Simulation summary

Within PBEsol, the (100) surface of Ti2Ni2CuAl5 (space group P4/mbm) (8.7 Å film) is found to have a WF of 4.4 eV.
A sheet of Mo2ReSe6 (space group Cm, monoclinic) (1 layer) was studied in r2SCAN+SOC, where its calculated band-gap energy equals 0.0 eV.
Within MACE-MPA-0 (machine-learned potential), a neutral Cr-on-Al antisite in Cr6AlP (space group Pm-3, cubic) (32-atom cell, from the pure elements) is found to have an E_form of 0.1 eV.
Within HSE03, a Pb-on-Bi substitution in Sc2Zr2BiAs (space group I4mm, tetragonal) (1 in 5) is found to have an electronic density of states near the Fermi level (within about 0.4 eV) of 0.774 states/eV per atom.
Within LDA, an Ir-on-Li substitution in ilmenite-type lithium metaniobate (1 in 8) (remark: doubtful: it includes the strain energy of another functional's geometry) is found to have a substitution energy of 6.6 eV.
The (100) surface plane of RbAgI2 (space group I-4m2, tetragonal) (4.5 Å film) was studied in r2SCAN, where its VBM depth below vacuum equals 5.6 eV.
Within HSE06, the (001) surface plane of Ta4SiSe8 (space group F-43m, cubic) (5.2 Å film) (remark: doubtful: it includes the strain energy of another functional's geometry) is found to have a γ_surf of 0.2 J m⁻².
A neutral Sc-on-Hf antisite in Sc3Hf2ZrN6 (space group C2/m, monoclinic) (36-atom cell) was studied in HISS, where its electronic density of states near the Fermi level (within about 0.4 eV) equals 0.175 states/eV per atom.
The neutral Zn self-interstitial in Zn3Al2Te6 (space group R3, rhombohedral) (33-atom cell) was studied in B3LYP, where its calculated maximum bandgap in the neighbourhood of the Fermi energy equals 1.911 eV and its calculated E_gap (HOMO-LUMO) equals 1.911 eV.
Within PET-MAD-S 1.6 (machine-learned potential), Ti3NbMo5 (space group Imm2, orthorhombic) is found to have a volume of 16 Å^3/atom.
Within PET-OMAD-S (machine-learned potential), MgIn2 (space group Cm) is found to have a volume of 24 Å^3/atom.
The (001) surface of BiAlO3 (space group Pcca) (19.6 Å film) was studied in SOGGA, where its calculated band-gap energy equals 1.9 eV.
SrCoSeO6 (space group P312, trigonal) was studied in MACE-MPA-0 (machine-learned potential), where its lowest optical phonon frequency at Γ (imaginary shown as negative) equals 110.4 1/cm.
The neutral B vacancy (next to 1 As, 2 P and 1 Sb) in B4PAs2Sb (space group Cm, monoclinic) (48-atom cell, from the pure elements) was studied in PET-MAD-S 1.6 (machine-learned potential), where its E_form equals 2.5 eV.
Within PBEsol, a Mn-on-Ge substitution (site 2 of 3) in wollastonite-type calcium metagermanate (1 in 6) is found to have a substitution energy of 1.2 eV.
Within PBEsol, the (001) surface plane of Ag2Cu3Al2 (space group C2/m, monoclinic) (6.9 Å film) is found to have a γ_surf of 1.3 J m⁻².
Within TM, the (110) surface of BaCaZnAs2 (space group Cmc21) (8.4 Å film) is found to have an E_vac − E_CBM of 1.8 eV.
Within HISS, the (001) surface of Pd4Ag (space group Immm) (6.9 Å film) (remark: doubtful: it includes the strain energy of another functional's geometry) is found to have a γ_surf of 1.6 J m⁻².
A Ge-on-Ga substitution in Ti3GaCN (space group P-3m1, trigonal) (1 in 8) was studied in r2SCAN, where its substitution energy equals -0.1 eV.
Hf2ZrTiN4 (space group P3m1, trigonal) was studied in SOGGA (remark: doubtful: it includes the strain energy of another functional's geometry), where its formation energy equals -1.9 eV per atom.
Within N12, MoIr3 (space group P6_3/mmc, hexagonal) is found to have an electronic density of states near the Fermi level (within about 0.4 eV) of 0.668 states/eV per atom.
Within r2SCAN+rVV10, Nb2Ni (space group P4/nmm, tetragonal) is found to have a volume of 15 Å^3/atom.
The (001) surface plane of CrNiP (space group Pnma, orthorhombic) (10.0 Å film) was studied in HSE06 (remark: not the ground state; doubtful), where its WF equals 4.4 eV.
A Cd-on-Mn substitution in CuMnTe2 (space group P-4m2, tetragonal) (25% Cd) was studied in MS-B86bl (remark: doubtful: the smearing may have much effect on the result), where its total magnetic moment per cell equals 11.23 μB.
Within r2SCAN, the (001) surface plane of Cu2In (space group Cmcm, orthorhombic) (4.3 Å film) is found to have a mean nearest-neighbour (NN) spacing of 2.559 Å, a film thickness t from the outermost nuclear positions of 2.713 Å and a min. internuclear distance of 2.440 Å.
Within WC, the (11-20) surface plane of La2ZnPtO6 (space group R-3, rhombohedral) (8.5 Å film) is found to have a VBM depth below vacuum of 5.3 eV.
A neutral Ca-on-La antisite in CaLaCo4 (space group F-43m, cubic) (24-atom cell) was studied in r2SCAN+rVV10, where its electronic density of states near the Fermi level (within about 0.4 eV) equals 0.861 states/eV per atom, its spin polarisation in the vicinity of the Fermi level equals -65.17 %, its total magnetic moment per cell equals 19.91 μB and its highest spin moment of any atom equals 1.668 μB.
Ca2ZrPbO6 (space group R3, rhombohedral) was studied in HSE06, where its calculated maximum bandgap in the neighbourhood of the Fermi energy equals 4.130 eV and its calculated E_gap (HOMO-LUMO) equals 4.130 eV.
Within r2SCAN, Zn2SnGeAs4 (space group I-4) is found to have a calculated band-gap energy of 0.5 eV.
The (010) surface of CaZrO3 (space group Cmcm) (20.7 Å film) was studied in HSE06, where its VBM depth below vacuum equals 3.8 eV.
Within PET-MAD-S 1.6 (machine-learned potential), an Y-on-Sr substitution (12-fold site) in Sr3Zn2Sn2 (space group C2/m, monoclinic) (1 in 15) is found to have a substitution energy of 0.1 eV.
Within r2SCAN+D3(BJ)-ATM, TaNb2Mo13 (space group P4/mmm, tetragonal) is found to have a volume of 16 Å^3/atom.